First-principles data

ωB97X-D3(BJ) gives the post-reactive complex for NbH₃Cl₂ + SiH₄ → NbH₄Cl + SiH₃Cl (ligand exchange, gas phase) (calculated as a singlet) an order of the additional hydrogen-silicon bond between the two reacting species from Mayer analysis of 0.32 and a Hirshfeld fragment charge (first reactant) of -0.04 e.